First-principles data

crystal & space group & functional & result \\
\hline
BaCo$_{2}$(AsO$_{4}$)$_{2}$ & R$\bar{3}$ & GW (G0W0@r2SCAN) & theoretical electronic band gap 3.09 eV \\
CaIn$_{2}$SnTe$_{4}$ & P2/m & r2SCAN+rVV10 & theoretical electronic band gap 0.00 eV \\
Fe$_{4}$Ru$_{8}$GaSi$_{3}$ & R$\bar{3}$m & r2SCAN meta-GGA & theoretical electronic band gap 0.00 eV \\
Rb$_{3}$Pd$_{2}$F$_{7}$ & I4/mmm & r2SCAN meta-GGA & magnetic moment per atom 0.00 μB per atom \\
Hf$_{3}$Mn$_{2}$Pt & P4/mmm & r2SCAN meta-GGA & plasma energy 3.50 eV; v$_{F}$,rms 4.66 ×10⁵ m/s; figure of merit ρ$_{0λ}$ 22.9 ×10⁻¹⁶ Ω m²; plasma frequency along the direction where it is lowest 3.29 eV; ħω_p (max) 3.59 eV; electrical resistivity times electron mean free path (ρ·λ) for transport along the best axis 22.4 ×10⁻¹⁶ Ω m² \\
ScRuCuIn & Pmmm & r2SCAN meta-GGA & E$_{form}$ -0.33 eV atom⁻¹ \\
Cu2SiTe4 & P-42m & r2SCAN+rVV10 & ⟨V$_{Bader}$⟩(Cu) 16.2 Å^3; ⟨V$_{Bader}$⟩(Si) 16.6 Å^3; ⟨V$_{Bader}$⟩(Te) 35.1 Å^3 \\
RbLa$_{2}$CuSe$_{4}$ & Cmcm & r2SCAN+rVV10 & conduction-band effective mass 0.74 mₑ \\